DFT results

Calculations on w-AlN:(Hf,C) with Hf substituting 4.17% of cations and C substituting 4.17% of anions (stress-free, one quasi-random Al46Hf2C2N46 cell) with DFT-PBEsol (remark: the same calculation in r2SCAN+rVV10 missed its lab check) yield an electromechanical coupling kt² of 11.0 %. Calculations on Al(CH3)3Br* + MoO2Br* → Al(CH3)2Br* + MoO2(CH3)Br* on Mo(321) with optB88-vdW//rev-vdW-DF2 (remark: this method puts whole depositions too far uphill) yield a reaction energy (each species adsorbed separately) of -0.62 eV. With rev-vdW-DF2//r2SCAN+rVV10, we obtain for the etch step (*O)SiF3 + H2O(g) → *OH + SiF3(OH)(g) (H2O breaking the last Si-O back bond; once the site has reacted with 2 HF) on amorphous SiO2 with 4.1 OH per nm² (at a site where one Si atom starts bonded to F at 1.57, F at 1.57, F at 1.57, O at 1.59 Å, 1.45 nm² cell) (remark: not checked against measurements; one patch of a glass that a learned potential made; one site of one small amorphous model; the surface is metastable, as it has a lower form) an adsorption energy before reaction (negative if bound) of -0.81 eV, a reaction energy (from the separated reactants to the separated products) of 0.23 eV, a reaction energy (from the separated reactants to the separated products, at the best site found) of 0.23 eV, a reaction energy (from the separated reactants to the adsorbed products, before desorption) of -0.39 eV and a desorption energy of the gaseous product of 0.61 eV. Calculations on initially clean Cu(111) after adsorption of 6.1 S atoms per nm² (0.66 nm² cell) with rev-vdW-DF2//r2SCAN+rVV10 (remark: r2SCAN+rVV10 missed its lab check on level shifts) yield a work function of 5.97 eV and a change in work function from the unmodified surface of 0.91 eV. Calculations on an O atom (bonded to 2 In and 2 Zn; 2.86 Å from the defect) at an O vacancy (charge +2; the missing O was bonded to 2 In and 1 Zn; nearest metals In at 2.3 Å, Zn at 2.3 Å, In at 2.7 Å, Zn at 2.8 Å and Zn at 2.9 Å) in amorphous In-Zn-O with In:Zn = 1:3 with HSE06 on r2SCAN geometries (remark: such values missed their lab check; a learned potential made the glass; the sign means little, as η is near 1) yield a quadrupole coupling C_Q of ¹⁷O of -2.48 MHz. With rev-vdW-DF2, we obtain for Cp-covered Si-terminated NiSi2(111) (1.15 nm² cell) (remark: not checked against measurements) a mean formation energy per adsorbate (0.9 per nm², against CH4(g) and H2(g)) of 5.19 eV, a mean formation energy per adsorbate (1.7 per nm², against CH4(g) and H2(g)) of 5.27 eV, a mean formation energy per adsorbate (2.6 per nm², against CH4(g) and H2(g)) of 5.41 eV, a mean formation energy per adsorbate (3.5 per nm², against CH4(g) and H2(g)) of 5.49 eV, a mean formation energy per adsorbate (4.3 per nm², against CH4(g) and H2(g)) of 5.69 eV and a mean formation energy per adsorbate (5.2 per nm², against CH4(g) and H2(g)) of 5.79 eV. Calculations on the reaction H* + H* → H2(g) (recombinative desorption) at two top atoms that surface each other across a trough (Ga-H and As-H) on otherwise bare GaAs(110) (1.35 nm² cell) with transition-state theory on ωB97M-V//r2SCAN+rVV10 (remark: r2SCAN+rVV10 missed its lab check on barriers) yield a log10 of the rate constant of crossing the barrier in s⁻¹ (400 °C) of 5.9, a log10 of the rate constant of crossing the barrier in s⁻¹ (550 °C) of 7.2 and a log10 of the rate constant of crossing the barrier in s⁻¹ (700 °C) of 8.1. Calculations on a defect pair of Ga on a lattice site and N on a lattice site in diamond cubic silicon in Fd-3m (charge 0, C3v symmetry) with HSE06 at r2SCAN's lattice yield a mean distance from N to 3 Si neighbours (for the defect's N, 64-site cell, one k-point) of 1.873 Å. With transition-state theory on optB88-vdW//r2SCAN+rVV10, we obtain for tetrakis(ethylmethylamido)hafnium adsorbed on β-Si3N4(0001) with surface group densities of 6.0 nm⁻² (OH) and 6.0 nm⁻² (NH) (1.50 nm² cell, gas at 10 Pa) (remark: not checked against measurements; the slab has a lower form) a log10 of the equilibrium fractional coverage by the intact molecule, ignoring reactions (250 °C) of -4.0. Calculations on the unimolecular gas-phase decomposition of Fe(C4H6)(CO)2 to Fe(C4H6)(CO) + CO (ligand: butadiene) with B2GP-PLYP-D3(BJ)//ωB97X-D3(BJ) (remark: not checked against measurements; a ground state's spin is unsure; spin-contaminated) yield a bond dissociation energy at 0 K of 1.12 eV. Calculations on the first intermediate in the aqueous cleavage of the Si-N bond of Si(NHSiH3)F2-NHSiH3 (a cluster model of silicon nitride) by OH⁻ (3 further explicit waters, etchant at 1 mol/L, associative path; at this point: adduct) with ωB97M-V/SMD//B3LYP-D4 yield a Si-N Wiberg bond order (bond to the leaving group) of 0.70, an intrinsic atomic orbital charge on the central Si of 1.85 e, an intrinsic atomic orbital charge on the leaving N of -1.18 e and a Si-O Wiberg bond order (new bond) of 0.66. With ωB97X-D3(BJ), we obtain for the vapor-phase conversion of CrO2Cl2 and Si2H6 into CrH(O)2Cl and SiH3SiH2Cl by exchange of ligands a Si-Cl distance (new bond in the second product) of 2.06 Å, a Si-Cl Mayer bond order (new bond in the second product) of 1.11 and a Hirshfeld charge on the Si at the reaction site in the second product of 0.25 e. With B2GP-PLYP-D3(BJ)//ωB97X-D3(BJ), we obtain for the dissociation of TaOI into TaI and O in the gas phase (remark: not checked against measurements; a ground state's spin is unsure) a bond dissociation energy at 0 K of 8.57 eV. Calculations on SiF4 adsorbed on the NiSi (010) facet terminated by nickel and silicon (b axis shortest, c axis longest) with detailed balance with unit sticking on r2SCAN+rVV10//rev-vdW-DF2 (remark: the same calculation in rev-vdW-DF2 missed its lab check on binding energies) yield a log10 of the desorption rate constant in s⁻¹ (200 °C) of 12.5, a log10 of the desorption rate constant in s⁻¹ (300 °C) of 12.8 and a log10 of the desorption rate constant in s⁻¹ (400 °C) of 12.9. Calculations on a Zn atom (bonded to 4 O; 3.75 Å from the defect) at interstitial H (charge -1; as H on metal; nearest metals Zn at 1.7 Å, In at 1.9 Å, Zn at 2.5 Å, In at 2.9 Å and Zn at 3.2 Å) in amorphous 1:1:4 indium-gallium-zinc oxide with HSE06 on r2SCAN geometries (remark: such values missed their lab check; a learned potential made the glass; usually not the lowest form at this charge) yield a quadrupole coupling C_Q of ⁶⁷Zn of 11.9 MHz. With DFT-HSE06, we obtain for an In atom (bonded to 4 O at 2.03 to 2.49 Å and 1 N at 2.09 Å; bonded to the added N; at the interface) at an O vacancy with added N (charge -1; 0.9 Å into the amorphous InGaZnO4 from the interface) in a stack of a-SiO2/a-InGaZnO4 stack (remark: one small model of the interface) an intrinsic-atomic-orbital (IAO) charge of In (ground state) of 1.22 e.